Simulation summary

Compound & Space group & Functional & Formation energy [eV per atom] \\
\hline
Pb$_{4}$AlSb$_{3}$O$_{13}$ & R3m & r²SCAN & -1.72 \\
RbAgMnCl$_{6}$ & C2 & r2SCAN+U+rVV10 & -1.21 \\
HfNi$_{2}$Rh & P4/mmm & r²SCAN & -0.61 \\
KRhNpSe$_{3}$ & P2$_{1}$/m & r2SCAN+rVV10 & -1.23 \\